formula  space group  method  remark  ΔH_mix relative to Mn3C (Pnma) and Fe3C (Pnma) [meV/atom]
MnFe2C  P21/c, monoclinic  DFT (PBEsol)  doubtful  14.94